## SnNiRe₂ (Ama2)
PET-OMat-S (machine-learned potential) results
B_0: 208 GPa

## InB₇P₈ (Pmm2)
PBE+D3(BJ) results
V/N: 16.4 Å3/atom

## ZnSnO₂ (P4mm)
SCAN results
electron band mass: 0.53 m₀

## CoGa3 (P42/mnm)
r2SCAN results
calculated band gap E_g: 0.00 eV
expt.: band gap 0 eV (tetragonal, a metal, no gap)